Relaxed structures from a DFT study of these cases:
- the reaction Ga* + F* + H2(g) → GaH* + HF(g) at a top Ga atom (originally bonded to 3 N and 3 F) on GaN(0001), with three F for every four top Ga atoms
- the reaction Ga* + F* + SiH4(g) → GaH* + SiH3F(g) at a top Ga atom (originally bonded to 3 N and 3 F) on GaN(0001), with three F for every four top Ga atoms
- a top Ga atom (originally bonded to 3 N and 3 F) carrying 1 H (the surface has 1 F fewer) on GaN(0001), with three F for every four top Ga atoms

They can include metastable forms and reference structures, such as a clean host or a free molecule. Learned potentials proposed many of the starting structures, and made any amorphous part.

A slab (F11Ga64H13N64), relaxed in r2SCAN+rVV10 with the first 76 atoms held:
152
Lattice="12.7081 0 0 -6.3541 11.0056 0 0 0 30" pbc="T T F"
H 1.577 0.924 6
H 4.777 0.924 6
H 7.931 0.924 6
H 11.131 0.924 6
H 0 3.655 6
H 6.354 3.655 6
H -1.6 6.427 6
H 1.6 6.427 6
H 4.754 6.427 6
H 7.954 6.427 6
H -3.177 9.158 6
H 3.177 9.158 6
N 1.592 0.915 7.02
N 4.763 0.915 7.02
N 7.946 0.915 7.02
N 11.117 0.915 7.02
N 0 3.672 7.02
N 3.177 3.668 6.953
N 6.354 3.672 7.02
N 9.531 3.668 6.953
N -1.585 6.418 7.02
N 1.586 6.418 7.02
N 4.769 6.418 7.02
N 7.94 6.418 7.02
N -3.177 9.175 7.02
N 0 9.171 6.953
N 3.177 9.175 7.02
N 6.354 9.171 6.953
Ga 0 1.834 7.64
Ga 6.354 1.834 7.64
Ga 3.177 1.913 7.603
Ga 9.531 1.913 7.603
Ga -1.657 4.546 7.603
Ga 1.657 4.546 7.603
Ga 4.697 4.546 7.603
Ga 8.011 4.546 7.603
Ga -3.177 7.337 7.64
Ga 3.177 7.337 7.64
Ga 0 7.416 7.603
Ga 6.354 7.416 7.603
Ga -4.834 10.049 7.603
Ga -1.52 10.049 7.603
Ga 1.52 10.049 7.603
Ga 4.834 10.049 7.603
N 0 1.834 9.559
N 3.177 1.834 9.559
N 6.354 1.834 9.559
N 9.531 1.834 9.559
N -1.589 4.586 9.559
N 1.589 4.586 9.559
N 4.766 4.586 9.559
N 7.943 4.586 9.559
N -3.177 7.337 9.559
N 0 7.337 9.559
N 3.177 7.337 9.559
N 6.354 7.337 9.559
N -4.766 10.088 9.559
N -1.589 10.088 9.559
N 1.589 10.088 9.559
N 4.766 10.088 9.559
Ga 1.589 0.917 10.197
Ga 4.766 0.917 10.197
Ga 7.943 0.917 10.197
Ga 11.12 0.917 10.197
Ga 0 3.668 10.197
Ga 3.177 3.668 10.197
Ga 6.354 3.668 10.197
Ga 9.531 3.668 10.197
Ga -1.589 6.42 10.197
Ga 1.588 6.42 10.197
Ga 4.765 6.42 10.197
Ga 7.943 6.42 10.197
Ga -3.177 9.171 10.197
Ga 0 9.171 10.197
Ga 3.177 9.171 10.197
Ga 6.354 9.171 10.197
N 4.755 0.93 12.112
N 7.937 0.898 12.136
N 11.091 0.905 12.139
N -0.027 3.663 12.13
N 3.189 3.657 12.12
N 6.367 3.68 12.117
N 1.609 6.402 12.11
N 4.767 6.452 12.143
N 0.009 9.163 12.111
N 3.174 9.16 12.137
N 1.602 0.935 12.155
N 9.528 3.664 12.18
N -1.603 6.41 12.164
N 7.967 6.429 12.175
N -3.189 9.165 12.154
N 6.364 9.19 12.156
Ga 6.345 1.836 12.728
Ga 1.588 4.559 12.729
Ga 4.768 4.594 12.712
Ga 0.02 7.321 12.724
Ga -1.579 10.098 12.722
Ga -0.025 1.821 12.756
Ga 3.202 1.849 12.831
Ga 9.506 1.821 12.822
Ga 7.939 4.587 12.828
Ga 3.151 7.347 12.8
Ga 6.376 7.357 12.788
Ga -4.761 10.114 12.824
Ga 1.59 10.063 12.792
Ga 4.751 10.077 12.815
Ga -1.592 4.581 12.853
Ga -3.157 7.352 12.877
N 6.325 1.854 14.623
N 1.599 4.502 14.622
N 4.776 4.63 14.63
N 0.111 7.319 14.615
N -1.534 10.118 14.61
N -0.067 1.798 14.669
N 1.578 10.026 14.749
N 4.731 10.054 14.746
N 9.442 1.786 14.799
N 3.25 1.882 14.813
N 7.901 4.578 14.794
N 3.133 7.327 14.776
N 6.362 7.359 14.758
N -4.754 10.164 14.804
N -1.576 4.578 14.862
N -3.121 7.385 14.899
Ga 4.744 6.43 15.133
Ga 7.795 0.848 15.276
Ga 1.594 1.058 15.343
Ga 0.077 3.606 15.34
Ga 6.27 3.633 15.292
Ga -0.054 9.119 15.267
Ga 11.074 0.881 15.369
Ga 9.497 3.643 15.435
Ga 3.221 3.746 15.421
Ga 1.585 6.262 15.359
Ga 7.955 6.428 15.441
Ga -1.406 6.484 15.436
Ga 6.35 9.213 15.399
Ga -3.088 9.325 15.396
Ga 4.825 0.87 15.465
Ga 3.165 9.16 15.533
F 1.323 2.645 16.649
F 6.434 0.322 16.658
F 5.16 3.065 16.715
F 3.062 5.226 16.657
F 0.171 5.756 16.664
F -1.129 8.317 16.666
F -2.844 10.801 16.704
F 11.253 1 17.114
H 3.098 9.133 17.075
F 9.382 3.596 17.186
F 7.785 6.351 17.185
F 6.433 9.17 17.152

A slab (F11Ga64H13N64), relaxed in r2SCAN+rVV10 with the first 76 atoms held:
152
Lattice="12.7081 0 0 -6.3541 11.0056 0 0 0 30" pbc="T T F"
H 1.577 0.924 6
H 4.777 0.924 6
H 7.931 0.924 6
H 11.131 0.924 6
H 0 3.655 6
H 6.354 3.655 6
H -1.6 6.427 6
H 1.6 6.427 6
H 4.754 6.427 6
H 7.954 6.427 6
H -3.177 9.158 6
H 3.177 9.158 6
N 1.592 0.915 7.02
N 4.763 0.915 7.02
N 7.946 0.915 7.02
N 11.117 0.915 7.02
N 0 3.672 7.02
N 3.177 3.668 6.953
N 6.354 3.672 7.02
N 9.531 3.668 6.953
N -1.585 6.418 7.02
N 1.586 6.418 7.02
N 4.769 6.418 7.02
N 7.94 6.418 7.02
N -3.177 9.175 7.02
N 0 9.171 6.953
N 3.177 9.175 7.02
N 6.354 9.171 6.953
Ga 0 1.834 7.64
Ga 6.354 1.834 7.64
Ga 3.177 1.913 7.603
Ga 9.531 1.913 7.603
Ga -1.657 4.546 7.603
Ga 1.657 4.546 7.603
Ga 4.697 4.546 7.603
Ga 8.011 4.546 7.603
Ga -3.177 7.337 7.64
Ga 3.177 7.337 7.64
Ga 0 7.416 7.603
Ga 6.354 7.416 7.603
Ga -4.834 10.049 7.603
Ga -1.52 10.049 7.603
Ga 1.52 10.049 7.603
Ga 4.834 10.049 7.603
N 0 1.834 9.559
N 3.177 1.834 9.559
N 6.354 1.834 9.559
N 9.531 1.834 9.559
N -1.589 4.586 9.559
N 1.589 4.586 9.559
N 4.766 4.586 9.559
N 7.943 4.586 9.559
N -3.177 7.337 9.559
N 0 7.337 9.559
N 3.177 7.337 9.559
N 6.354 7.337 9.559
N -4.766 10.088 9.559
N -1.589 10.088 9.559
N 1.589 10.088 9.559
N 4.766 10.088 9.559
Ga 1.589 0.917 10.197
Ga 4.766 0.917 10.197
Ga 7.943 0.917 10.197
Ga 11.12 0.917 10.197
Ga 0 3.668 10.197
Ga 3.177 3.668 10.197
Ga 6.354 3.668 10.197
Ga 9.531 3.668 10.197
Ga -1.589 6.42 10.197
Ga 1.588 6.42 10.197
Ga 4.765 6.42 10.197
Ga 7.943 6.42 10.197
Ga -3.177 9.171 10.197
Ga 0 9.171 10.197
Ga 3.177 9.171 10.197
Ga 6.354 9.171 10.197
N 1.592 0.891 12.119
N 4.774 0.907 12.135
N 3.18 3.646 12.134
N 0 3.676 12.093
N -1.59 6.424 12.108
N 1.575 6.444 12.133
N 7.906 6.412 12.116
N -3.157 9.164 12.125
N 0.021 9.184 12.137
N 7.963 0.936 12.172
N 11.117 0.919 12.159
N 6.341 3.671 12.161
N 9.532 3.687 12.164
N 4.714 6.398 12.158
N 3.212 9.168 12.165
N 6.357 9.181 12.161
Ga 0.02 1.855 12.735
Ga 1.583 4.591 12.718
Ga -3.192 7.313 12.717
Ga 3.169 1.805 12.766
Ga 6.34 1.837 12.778
Ga 9.566 1.87 12.82
Ga -1.557 4.605 12.786
Ga 4.739 4.565 12.835
Ga 7.931 4.598 12.81
Ga 6.308 7.329 12.751
Ga -0.028 7.35 12.786
Ga -4.733 10.071 12.793
Ga -1.57 10.077 12.795
Ga 1.62 10.074 12.786
Ga 3.143 7.344 12.855
Ga 4.784 10.102 12.875
N 0.082 1.911 14.61
N 1.596 4.599 14.611
N -3.232 7.269 14.598
N 3.169 1.759 14.702
N 6.344 1.819 14.746
N -1.503 4.63 14.692
N 6.239 7.311 14.671
N -0.077 7.374 14.72
N -1.561 10.065 14.737
N 1.646 10.103 14.733
N 4.699 4.51 14.839
N 7.911 4.626 14.773
N 3.074 7.341 14.837
N -4.655 10.054 14.762
N 9.572 1.906 14.881
N 4.838 10.132 14.87
Ga 7.967 0.933 15.112
Ga 1.535 0.91 15.341
Ga 3.04 3.571 15.284
Ga 1.431 6.366 15.288
Ga 7.886 6.511 15.295
Ga -3.084 9.026 15.335
Ga 6.469 9.128 15.347
Ga 4.748 0.875 15.363
Ga 11.315 1.047 15.444
Ga 6.352 3.657 15.42
Ga 9.61 3.846 15.396
Ga 4.677 6.394 15.385
Ga 0.021 9.174 15.405
Ga 0.048 3.701 15.456
Ga -1.671 6.444 15.451
Ga 3.196 9.194 15.589
F 7.695 8.066 16.625
F 0.266 0.326 16.695
F -1.273 2.695 16.677
F 1.776 3.001 16.65
F -2.969 5.323 16.692
F 0.314 5.535 16.67
F -2.056 8.059 16.684
F 4.489 0.87 17.107
F 6.747 3.44 17.127
F 4.843 6.436 17.141
F 0.445 9.247 17.113
H 3.26 9.272 17.124

A slab (F11Ga64H13N64), relaxed in r2SCAN+rVV10 with the first 76 atoms held:
152
Lattice="12.7081 0 0 -6.3541 11.0056 0 0 0 30" pbc="T T F"
H 1.577 0.924 6
H 4.777 0.924 6
H 7.931 0.924 6
H 11.131 0.924 6
H 0 3.655 6
H 6.354 3.655 6
H -1.6 6.427 6
H 1.6 6.427 6
H 4.754 6.427 6
H 7.954 6.427 6
H -3.177 9.158 6
H 3.177 9.158 6
N 1.592 0.915 7.02
N 4.763 0.915 7.02
N 7.946 0.915 7.02
N 11.117 0.915 7.02
N 0 3.672 7.02
N 3.177 3.668 6.953
N 6.354 3.672 7.02
N 9.531 3.668 6.953
N -1.585 6.418 7.02
N 1.586 6.418 7.02
N 4.769 6.418 7.02
N 7.94 6.418 7.02
N -3.177 9.175 7.02
N 0 9.171 6.953
N 3.177 9.175 7.02
N 6.354 9.171 6.953
Ga 0 1.834 7.64
Ga 6.354 1.834 7.64
Ga 3.177 1.913 7.603
Ga 9.531 1.913 7.603
Ga -1.657 4.546 7.603
Ga 1.657 4.546 7.603
Ga 4.697 4.546 7.603
Ga 8.011 4.546 7.603
Ga -3.177 7.337 7.64
Ga 3.177 7.337 7.64
Ga 0 7.416 7.603
Ga 6.354 7.416 7.603
Ga -4.834 10.049 7.603
Ga -1.52 10.049 7.603
Ga 1.52 10.049 7.603
Ga 4.834 10.049 7.603
N 0 1.834 9.559
N 3.177 1.834 9.559
N 6.354 1.834 9.559
N 9.531 1.834 9.559
N -1.589 4.586 9.559
N 1.589 4.586 9.559
N 4.766 4.586 9.559
N 7.943 4.586 9.559
N -3.177 7.337 9.559
N 0 7.337 9.559
N 3.177 7.337 9.559
N 6.354 7.337 9.559
N -4.766 10.088 9.559
N -1.589 10.088 9.559
N 1.589 10.088 9.559
N 4.766 10.088 9.559
Ga 1.589 0.917 10.197
Ga 4.766 0.917 10.197
Ga 7.943 0.917 10.197
Ga 11.12 0.917 10.197
Ga 0 3.668 10.197
Ga 3.177 3.668 10.197
Ga 6.354 3.668 10.197
Ga 9.531 3.668 10.197
Ga -1.589 6.42 10.197
Ga 1.588 6.42 10.197
Ga 4.765 6.42 10.197
Ga 7.943 6.42 10.197
Ga -3.177 9.171 10.197
Ga 0 9.171 10.197
Ga 3.177 9.171 10.197
Ga 6.354 9.171 10.197
N 4.771 0.947 12.147
N 7.957 0.905 12.137
N 11.133 0.914 12.139
N 3.188 3.634 12.129
N 6.388 3.659 12.138
N 9.55 3.719 12.147
N -1.596 6.428 12.148
N 1.588 6.415 12.103
N -3.185 9.15 12.11
N 0.006 9.198 12.107
N 3.151 9.155 12.131
N 6.32 9.155 12.14
N 1.595 0.933 12.171
N -0.013 3.639 12.154
N 4.757 6.413 12.151
N 7.929 6.442 12.182
Ga 9.542 1.87 12.725
Ga 1.599 4.571 12.71
Ga 4.775 4.553 12.747
Ga 0.008 7.367 12.719
Ga -4.778 10.074 12.718
Ga -1.599 10.095 12.704
Ga 6.386 1.827 12.801
Ga -1.556 4.609 12.844
Ga 7.952 4.603 12.826
Ga -3.173 7.342 12.837
Ga 3.154 7.331 12.789
Ga 6.324 7.338 12.84
Ga 1.585 10.074 12.822
Ga 4.722 10.078 12.776
Ga -0.005 1.813 12.861
Ga 3.19 1.831 12.875
N 9.55 1.929 14.622
N 1.618 4.578 14.595
N 0.066 7.439 14.607
N -4.794 10.014 14.608
N -1.637 10.102 14.588
N 4.79 4.5 14.658
N 3.118 7.306 14.728
N 4.661 10.062 14.706
N 6.444 1.807 14.757
N 7.957 4.624 14.798
N -1.492 4.653 14.844
N -3.155 7.356 14.817
N 1.569 10.06 14.791
N -0.026 1.77 14.88
N 3.215 1.819 14.923
N 6.251 7.345 14.882
Ga 8.073 0.889 15.323
Ga 10.996 0.869 15.348
Ga 4.626 6.292 15.286
Ga 1.517 6.366 15.262
Ga -3.169 9.242 15.316
Ga 6.295 9.268 15.296
Ga 4.871 0.839 15.379
Ga 6.373 3.644 15.357
Ga 0.138 3.664 15.405
Ga 3.127 3.73 15.43
Ga 9.586 3.721 15.365
Ga 7.931 6.458 15.435
Ga -1.43 6.561 15.41
Ga -0.115 9.241 15.356
Ga 1.602 0.755 15.473
Ga 3.133 9.119 15.531
F 3.432 5.348 16.648
F -1.294 8.225 16.645
F 9.538 0.526 16.69
F 1.446 3.142 16.739
F 0.3 5.85 16.662
F -3.415 10.642 16.679
F 6.464 10.564 16.709
F -0.393 10.947 16.697
F 5.965 3.471 17.075
F 9.776 3.492 17.108
H 3.191 8.866 17.056
F 7.947 6.698 17.184
